## V₄CrGa (space group No. 12)
r2SCAN meta-GGA results
elastic stiffness C11: 191 GPa
elastic stiffness C12: 82.6 GPa
elastic stiffness C13: 72.9 GPa
elastic stiffness C22: 249 GPa
elastic stiffness C23: 56.2 GPa
elastic stiffness C33: 249 GPa

## LaGe₅ (space group No. 71)
r2SCAN meta-GGA results
elastic stiffness C44: 35.4 GPa
elastic stiffness C55: 43.1 GPa
elastic stiffness C66: 43.2 GPa

## Au₈In₂Al (space group No. 71)
r2SCAN meta-GGA results
elastic stiffness C11: 164 GPa
elastic stiffness C12: 91.6 GPa
elastic stiffness C13: 110 GPa
elastic stiffness C22: 71.8 GPa
elastic stiffness C23: 87.6 GPa
elastic stiffness C33: 131 GPa

## MnGaF5 (space group C2/c)
r²SCAN+U results
elastic stiffness C44: 25.5 GPa
elastic stiffness C55: 66.2 GPa
elastic stiffness C66: 17.0 GPa
elastic stiffness C15: 57.4 GPa
elastic stiffness C25: -20.0 GPa
elastic stiffness C35: -19.1 GPa

## CoNiZn₂ (space group No. 139)
r2SCAN meta-GGA results
elastic stiffness C11: 230 GPa
elastic stiffness C12: 95.2 GPa
elastic stiffness C13: 142 GPa
elastic stiffness C33: 163 GPa
elastic stiffness C44: 119 GPa
elastic stiffness C66: 66.1 GPa

## SrGa₂SnO₆ (space group No. 148)
r2SCAN meta-GGA results
elastic stiffness C15: -12.5 GPa

## VMoNi (space group No. 129)
r2SCAN meta-GGA results
elastic stiffness C11: 363 GPa
elastic stiffness C12: 194 GPa
elastic stiffness C13: 154 GPa
elastic stiffness C33: 406 GPa
elastic stiffness C44: 89.1 GPa
elastic stiffness C66: 108 GPa

## AgCrS₂ (space group No. 160)
r2SCAN meta-GGA results
elastic stiffness C11: 130 GPa
elastic stiffness C12: 47.2 GPa
elastic stiffness C13: 59.7 GPa
elastic stiffness C33: 175 GPa
elastic stiffness C44: 20.8 GPa
elastic stiffness C14: -2.6 GPa

## Ca₂Cr₂O₇ (space group No. 2)
r²SCAN+U results
elastic stiffness C45: -4.7 GPa
elastic stiffness C46: -8.4 GPa
elastic stiffness C56: -2.2 GPa

## CoRh2Ir9 (space group P4/mmm)
r2SCAN meta-GGA results
elastic stiffness C11: 557 GPa
elastic stiffness C12: 237 GPa
elastic stiffness C13: 234 GPa
elastic stiffness C33: 556 GPa
elastic stiffness C44: 246 GPa
elastic stiffness C66: 247 GPa

## Na3AsS3 (space group P213)
r2SCAN meta-GGA results
elastic stiffness C11: 42.2 GPa
elastic stiffness C12: 16.7 GPa
elastic stiffness C44: 15.0 GPa

## Ca₄MgAg (space group No. 123)
r2SCAN meta-GGA results
elastic stiffness C11: 45.2 GPa
elastic stiffness C12: 11.3 GPa
elastic stiffness C13: 19.3 GPa
elastic stiffness C33: 33.5 GPa
elastic stiffness C44: 16.1 GPa
elastic stiffness C66: 9.4 GPa

## NaYMgWO₆ (space group No. 4)
r2SCAN meta-GGA results
elastic stiffness C44: 81.5 GPa
elastic stiffness C55: 80.0 GPa
elastic stiffness C66: 79.3 GPa
elastic stiffness C15: 3.7 GPa
elastic stiffness C25: -1.2 GPa
elastic stiffness C35: 7.4 GPa

## La₂PdAuZn₄ (space group No. 38)
r2SCAN meta-GGA results
elastic stiffness C11: 91.2 GPa
elastic stiffness C12: 77.6 GPa
elastic stiffness C13: 52.7 GPa
elastic stiffness C22: 131 GPa
elastic stiffness C23: 59.3 GPa
elastic stiffness C33: 145 GPa

## La₅SnGe₂ (space group No. 140)
r2SCAN meta-GGA results
elastic stiffness C11: 88.4 GPa
elastic stiffness C12: 24.3 GPa
elastic stiffness C13: 31.5 GPa
elastic stiffness C33: 67.6 GPa
elastic stiffness C44: 27.7 GPa
elastic stiffness C66: 28.5 GPa

## Sc₂Ni₃Pt₃ (space group No. 47)
r2SCAN meta-GGA results
elastic stiffness C44: 120 GPa
elastic stiffness C55: 110 GPa
elastic stiffness C66: 106 GPa